Simulation summary

[RPBE//rev-vdW-DF2] reaction H2O* + F* → HF* + OH* on Mo(110) precovered with 10.7 F per nm², A = 1.12 nm² (remark: an adsorbed state may be short-lived; the layer has a lower arrangement that the search missed; the layer rearranges into a higher form than its reference, and a lower one may exist): ETS − E(separately adsorbed products) = 0.27 eV